Calculated properties

PbZnSe2 (R3m) / PET-OMat-S (machine-learned potential) / elastic constant C11: 52.25 GPa / elastic constant C12: 24.40 GPa / elastic constant C13: 18.20 GPa / elastic constant C33: 41.66 GPa / elastic constant C44: -8.81 GPa
FeCoPtNi (Pmmm), +3.6% shear strain between [001] and [010] / PET-OMat-S (machine-learned potential) / energy relative to the unstrained cell: 6.437 meV/atom / shear stress: 4.641 GPa